Computed values

the neutral complex [Sr(C$_{4}$H$_{4}$O$_{6}$)(H$_{2}$O)$_{6}$] in water (dodecahedral, singlet, ligand bound by 2 carboxyl O, protonated at alcohol O ×2; ligand, in any protonation state: L-tartrate) was studied in B3LYP-D4/C-PCM with 12 explicit outer waters, where its average bond distance between Sr and the carboxyl O of the ligand equals 2.614 Å, its d$_{avg}$(Sr–OH₂) equals 2.668 Å, its number of hydrogen bonds donated to outer-sphere water molecules equals 9 and its number of hydrogen bonds accepted from outer-sphere water molecules equals 7.